Calculated properties

Compound  Symmetry  Case  Method  Remark  Formation energy [eV]
2H epsilon-GaSe  -  V_Se^0 center (site 1 of 2), 32-atom cell, Ga-rich  PBE+D3(BJ)  -  1.8
tetragonal Ga2S2Te  I41md, tetragonal  V_S^0 center, 30-atom cell, from the pure elements  PET-OMat-S+D3(BJ) (machine-learned potential)  -  2.3
cubic Li2AgSn  Fm-3m, cubic  Sn_Ag^0 center, 32-atom cell, from the pure elements  DFT (PBE)  -  0.0
M'-YTaO4  P2/c, monoclinic  H_i^0 center, 24-atom cell, from the pure elements  PET-OMat-S (machine-learned potential)  -  1.4
Rh  -  Rh_i^0 center, 27-atom cell, from the pure elements  r2SCAN meta-GGA  -  7.9
rhombohedral GeSb2SeTe3  R3m, rhombohedral  Li_i^0 center, 28-atom cell, from the pure elements  rev-vdW-DF2  -  -0.7
monoclinic GeSi3O8  C2, monoclinic  V_Si^0 center (site 2 of 2), 24-atom cell, from the pure elements  MACE-MPA-0 (machine-learned potential)  -  16.0
orthorhombic Sc2InAlN4  Pmm2, orthorhombic  V_In^0 center, 32-atom cell, from the pure elements  r2SCAN meta-GGA  -  5.0
trigonal SnSi3C4  P3m1, trigonal  Si_C^0 center (site 3 of 4), under -1.5% of biaxial strain in the (0001) plane (on the ordered crystal's own axes), 32-atom cell, from the pure elements  PET-OMat-S+D3(BJ) (machine-learned potential)  -  3.7
trigonal Cd5HgSe5Te  P3m1, trigonal  V_Cd^0 center (site 1 of 5), 36-atom cell, from the pure elements  DFT-LDA  doubtful: it includes the strain energy of another functional's geometry  2.2
monoclinic In3Ga2Sb2As3  Cm, monoclinic  H_i^0 center, 30-atom cell, from the pure elements  DFT-LDA  doubtful: it includes the strain energy of another functional's geometry  0.3
Hf2SSe2Te  P3m1  neutral Te interstitial, 24-atom cell, from the pure elements  PBE+D3(BJ)  -  2.8